Simulation summary

DFT (r2SCAN) run on K4Pa3UO12 (No. 229) finished: splitting between the top valence band and the next same-spin band = 1.71 eV, separation of the valence-band edges of the two spin channels = 1.66 eV
r²SCAN+U+rVV10 run on TlCu2MnCl8 (No. 2) finished: hole effective mass mh* at 18° to the [101] axis = 1.2 m0, hole effective mass mh* at 9° to the [1−1−1] axis = 6.7 m0, hole effective mass at 25° from the normal to the ac plane = 13 m0
DFT (r2SCAN) run on Sr2PbZrO6 (No. 14) finished: Zr–O nearest-neighbor distance = 2.09 Å, Pb–O nearest-neighbor distance = 2.17 Å, Sr–O nearest-neighbor distance = 2.51 Å
r²SCAN+rVV10 run on KCuRhBr6 (No. 5) finished: μ_0M_s = 0.044 T
r²SCAN+rVV10 run on Sr6N3I2Cl (No. 164) finished: electron band mass = 0.56 m0
r²SCAN+rVV10 run on Rb2Y2PaS6 (No. 12) finished: electron band mass = 1.50 m0
r²SCAN + spin-orbit coupling run on Ba(OH)F (No. 31) finished: magnitude of the valence-band spin splitting = 0.00 meV, conduction band spin-splitting energy = 0.00 meV
DFT (r2SCAN) run on La2Rh3Sn (No. 166) finished: mean Bader atomic volume of lanthanum = 20.8 Å^3, mean Bader atomic volume of rhodium = 20.7 Å^3, mean Bader atomic volume of tin = 19.1 Å^3
r²SCAN+rVV10 run on Tl3AmS3 (No. 11) finished: per-atom electron population of the occupied S(3p) states = 4.5, EF-referenced center of mass of the occupied S 3p partial DOS = -2.66 eV
DFT (r2SCAN) run on Ni6RhGe (C2/m) finished: E_f = -0.08 eV per atom
DFT (r2SCAN) run on Fr2PbF6 (No. 164) finished: electron band mass = 0.94 m0
DFT (r2SCAN) run on CaCoRuB2 (No. 119) finished: electric field gradient (EFG) Vzz at calcium nuclei = -4.11 ×10²¹ V/m², EFG asymmetry parameter η at the Ca site = 0.00, modulus of the calcium nuclear quadrupole coupling e²Qq/h = 4.06 MHz, highest zero-field quadrupole resonance frequency of the Ca nuclei = 0.869 MHz, electric field gradient (EFG) Vzz at cobalt nuclei = 3.47 ×10²¹ V/m², EFG asymmetry parameter η at the Co site = 0.00
r²SCAN+rVV10 run on CsAu2PSe4 (No. 23) finished: per-atom electron population of the occupied Cs(5p) states = 6.0, DOS-weighted average of E − E_VBM over occupied Cs 5p states = -7.95 eV, per-atom electron population of the occupied Au(5d) states = 9.6, DOS-weighted average of E − E_VBM over occupied Au 5d states = -3.07 eV, per-atom electron population of the occupied P(3p) states = 3.0, per-atom electron population of the occupied Se(4p) states = 4.5
DFT (r2SCAN) run on Ni2In3 (P-3m1) finished: average Ni Bader charge = -0.45 e, average In Bader charge = 0.30 e
DFT (r2SCAN) run on Cr2ZrSe4 (C2/m) finished: elastic tensor component C44 = 38.7 GPa, elastic tensor component C55 = 31.5 GPa, elastic tensor component C66 = 33.6 GPa, elastic tensor component C15 = -3.9 GPa, elastic tensor component C25 = 6.4 GPa, elastic tensor component C35 = 5.1 GPa
DFT (r2SCAN) run on BaAg3Ge (No. 107) finished: absorptive part of the interband relative permittivity at 0.5 eV = 12, absorptive part of the interband relative permittivity at 0.75 eV = 39, absorptive part of the interband relative permittivity at 1 eV = 27, absorptive part of the interband relative permittivity at 1.25 eV = 19, absorptive part of the interband relative permittivity at 1.5 eV = 17, absorptive part of the interband relative permittivity at 2 eV = 20
r²SCAN+rVV10 run on Rb3PmAc2Se6 (No. 12) finished: Pm–Se nearest-neighbor distance = 2.98 Å, Ac–Se nearest-neighbor distance = 3.11 Å, Rb–Se nearest-neighbor distance = 3.44 Å
r²SCAN+rVV10 run on Fr2NaLuBr6 (No. 225) finished: E_f = -2.06 eV per atom
r²SCAN+rVV10 run on stannite Cu2HgGeTe4 finished: absorptive part of the interband relative permittivity at 3 eV = 13, absorptive part of the interband relative permittivity at 5 eV = 8.7
DFT (r2SCAN) run on ThCo2As2 (P4/nmm) finished: largest on-site spin moment (sphere-integrated) = 1.02 μ_B
r²SCAN+rVV10 run on GdBiBr6 (No. 5) finished: average Gd Bader charge = 2.00 e, average Bi Bader charge = 1.52 e, average Br Bader charge = -0.59 e
r²SCAN+rVV10 shifted to the HSE06 gap run on LiYCdCl6 (No. 163) finished: E_onset (direct absorption, α = 1/μm) = 5.82 eV, calculated onset energy in excess of the band gap Eg = 0.15 eV, E_onset (direct absorption, α = 10/μm) = 6.01 eV, direct optical absorption coefficient α at λ = 589 nm = 0.00 per μm, η_max of an ideal 0.5 μm thick solar cell (direct transitions only) = 0.0 %
r²SCAN+rVV10 run on Rb2UPuS4 (P2/m) finished: per-atom electron population of the occupied Rb(4p) states = 6.0, EF-referenced center of mass of the occupied Rb 4p partial DOS = -12.39 eV, per-atom electron population of the occupied U(6d) states = 2.0, per-atom electron population of the occupied U(5f) states = 3.1, EF-referenced center of mass of the occupied U 5f partial DOS = -0.63 eV, per-atom electron population of the occupied Pu(6d) states = 2.0
DFT (r2SCAN) run on fcc elemental lead finished: absorptive part of the interband relative permittivity at 3 eV = 14, absorptive part of the interband relative permittivity at 5 eV = 1.7